With transition-state theory on PBEsol with r2SCAN+rVV10's prefactor, we obtain for a single Ru adatom on Cu(111) with In in a quarter of its top layer (remark: not checked against measurements; functionals disagree on its spin; the added element's arrangement is assumed; the prefactor is assumed, and may be tenfold off) an exchange rate per path with a surface atom at 25 °C of 0.00075 s⁻¹, an exchange rate per path with a surface atom at 100 °C of 0.98 s⁻¹, an exchange rate per path with a surface atom at 250 °C of 3500 s⁻¹ and an exchange rate per path with a surface atom at 400 °C of 330000 s⁻¹.